Computed values

TiMoGa6 (P4/mmm, no. 123) by r²SCAN -> quadrupole coupling size (Mo) 5.71 MHz, highest NQR line (Mo) 1.71 MHz
Sr2Pt3ZnSi4 (P-4m2, no. 115) by r²SCAN -> quadrupole coupling size (Zn) 5.09 MHz, highest NQR line (Zn) 1.53 MHz
TiVP2 (P-3m1, no. 164) by r²SCAN -> quadrupole coupling size (V) 3.83 MHz, highest NQR line (V) 0.816 MHz, field gradient Vzz (P) 0.20 ×10²¹ V/m², field gradient's asymmetry (P) 0.84
CsCmO2 (P63/mmc, no. 194) by r²SCAN -> quadrupole coupling size (O) 0.021 MHz, highest NQR line (O) 0.006 MHz